Within G0W0@ωB97X-D3(BJ)//ωB97X-D3(BJ), gaseous Ir(EtCp)(CO)2 (name: dicarbonyl(ethylcyclopentadienyl)iridium) (remark: not checked against measurements) is found to have an IE of occupied level 19, numbered from the top with degenerate levels merged of 18.4 eV, an IE of occupied level 20, numbered from the top with degenerate levels merged of 18.6 eV, an IE of occupied level 21, numbered from the top with degenerate levels merged of 18.9 eV, an IE of occupied level 22, numbered from the top with degenerate levels merged of 20.8 eV, an IE of occupied level 23, numbered from the top with degenerate levels merged of 23.0 eV and an IE of occupied level 24, numbered from the top with degenerate levels merged of 25.0 eV.

Within G0W0@ωB97X-D3(BJ)//ωB97X-D3(BJ), gaseous GeCl3(Me-amd) (name: trichloro(N,N'-dimethylacetamidinato)germane) is found to have an IE of occupied level 19, numbered from the top with degenerate levels merged of 19.0 eV.